DFT (r2SCAN) predicts that As2 Co1 La1 (Cmmm, No. 65) has a PDOS(EF) of lanthanum 5d orbitals per eV per atom of La of 0.41, a PDOS(EF) of lanthanum 4f orbitals per eV per atom of La of 0.093, a PDOS(EF) of cobalt 3d orbitals per eV per atom of Co of 0.68, a PDOS(EF) of arsenic 4s orbitals per eV per atom of As of 0.016 and a PDOS(EF) of arsenic 4p orbitals per eV per atom of As of 0.24.